First-principles data

Formula & Symmetry & Case & Theory & Remark & Photon energy at which the absorption coefficient reaches 1 μm⁻¹ with spin-orbit coupling [eV] \\
\hline
PbThF8 & P-1, #2 & gap: HSE06, wavelength: 589, thickness: 500 & PBE with spin-orbit coupling, by independent particles and with the shift to HSE06's gap, where absorption reaches 1 per μm & by direct transitions alone, 0.08 eV above the indirect gap & 4.96 \\